Calculated properties

[ωB97X-D3(BJ)] product complex (PC) for Ta(CH3O)5 + HI → Ta(CH3O)4I + CH3OH (protolysis, gas phase), singlet: entropy minus the summed entropies of the isolated reactants, all at 1 bar and 298 K = -153.6 J/(mol K), sum of Hirshfeld charges on the atoms of the first reactant = 0.11 e
[ωB97X-D3(BJ)] reactant complex of the gas-phase protolysis Pt(CH3)2CpF + HF → Pt(CH3)CpF2 + CH4, singlet: entropy minus the summed entropies of the isolated reactants, all at 1 bar and 298 K = -132.0 J/(mol K), F–H distance for the extra bond between the two reactants = 1.49 angstrom, Mayer bond order of the additional F–H bond between the two reactants = 0.16, sum of Hirshfeld charges on the atoms of the first reactant = 0.17 e